Simulation summary

At the harmonic transition-state theory on RPBE//rev-vdW-DF2 level, splitting of chemisorbed SiFI into adsorbed SiI and a fluorine adatom on Si-terminated Mo3Si(110) (remark: a lower path, on which other bonds change too, may exist; the barrier may be too low, as DFT didn't follow the whole path) shows a log10 of the rate constant of the forward reaction in s⁻¹ at 200 °C of 1.2, a log10 of the rate constant of the forward reaction in s⁻¹ at 300 °C of 3.3, a log10 of the rate constant of the forward reaction in s⁻¹ at 400 °C of 4.7 and a common logarithm of the rate constant of the back reaction in s⁻¹ per site, at 300 °C and unit coverages of 3.4.
According to DFT (r2SCAN), the CsCl-type RuAl(110) / 7 atomic planes of N-terminated rock-salt TaN(111) / CsCl-type RuAl(110) junction (listed from the bottom up, matched at 8:12:8 surface cells, strained by up to 3%, each crystal's close-packed rows turned from the last one's by 7° then 7°) (remark: this method missed its lab check; an idealized interface; a layer is distorted or partly rebuilt; it has moments that may be an artifact) has a W_adh of the upper RuAl on TaN of 1.69 J/m^2.